Simulation summary

HSE06 predicts that MgSe4TeZn4 (No. 44) has a unit-cell parameter a of 4.134 Å, a length of lattice vector b of 4.135 Å, a cell length c of 29.16 Å, a density ρ of 4.858 g/cm³, an average nearest-neighbor distance of 2.510 Å and a minimum interatomic distance of 2.486 Å. r2SCAN gives zirconium-site niobium in ScZrRh2 intermetallic (No. 225) (1-in-8 replacement) a D(E) averaged from about 0.4 eV below to about 0.4 eV above EF of 0.771 states/eV per atom. LDA predicts that the AsLaNiRhSn(100) surface (No. 129) (t_film = 6.4 Å) has a D(E) averaged from about 0.2 eV below to about 0.2 eV above EF of 0.910 states/eV per atom. HSEsol gives TiV5Mn4 intermetallic (No. 123) a calculated bandgap of 0.00 eV.